Computed values

r²SCAN gives Ca4Se3Te (R3m, No. 160) a modulus of rigidity of 5 GPa and an E of 14 GPa.
Boltzmann equation in r2SCAN+U predicts that Ruddlesden–Popper Ca3Mn2O7 (Cmc21, No. 36) (remark: without scattering by spins) has a ratio of κph along the most conductive direction to that along the least conductive (300 K, Boltzmann equation, r²SCAN+U) of 1.14, a lattice thermal conductivity along the least conductive direction at room temperature (r2SCAN+U) of 4.36 W/m-K and an average lattice thermal conductivity at room temperature from the Boltzmann transport equation with r2SCAN+U of 4.67 W/m-K.
ensemble Monte Carlo (on r2SCAN's valleys corrected by HSE06) predicts that chalcopyrite magnesium germanium diarsenide has an average electron velocity over the first 50 nm at 100 kV/cm of 0.84 10⁷ cm/s and an electron drift velocity at 100 kV/cm of 0.36 10⁷ cm/s.
r²SCAN gives CuHf5Pb3 (P63/mcm, No. 193) a width of the hyperbolic energy window of 0.00 eV, a chroma in the L*a*b* color space of 2, a lightness L* of 74.9, an a* of -2, a color coordinate b* of 1 and a smallest eigenvalue of the plasma frequency tensor of 1.87 eV.
derived from Eliashberg theory (on r2SCAN's linear response, with PBEsol's spin-orbit correction) predicts that Pd2Te (Pnma, No. 62) has a clean-limit depairing current density of 4.2 MA/cm².
Boltzmann equation in r2SCAN predicts that CsHoTe3Zn (Cmcm, No. 63) has a Wigner coherence term as a fraction of the total lattice thermal conductivity at room temperature (r2SCAN, Boltzmann transport) of 8.03 %, a κL anisotropy (max/min) at room temperature from the r²SCAN phonon BTE of 4.29, a lattice thermal conductivity along the least conductive direction at room temperature (BTE, r2SCAN) of 0.35 W/m-K, a mean phonon Γ/ω at room temperature (r2SCAN BTE) of 2.61 %, a r2SCAN BTE lattice thermal conductivity at room temperature, averaged over x, y and z of 0.90 W/m-K and an isotropically averaged lattice contribution to the thermal conductivity for a crystallite size of 20 nm at room temperature (DFT, r2SCAN) of 0.548 W/m-K.
r²SCAN predicts that ScHf2N3 (P-3m1) has a mass density of 10.68 g cm⁻³, a formation energy with respect to competing phases of 11 meV per atom, a cohesive energy of the solid of 7.22 eV atom⁻¹ and a Fermi-level density of states of 0.24 per eV per atom.
HSE predicts that Sr2Sc2(B2O5)(BO3)2 (P-1) has a theoretical minimum direct energy gap of 6.50 eV.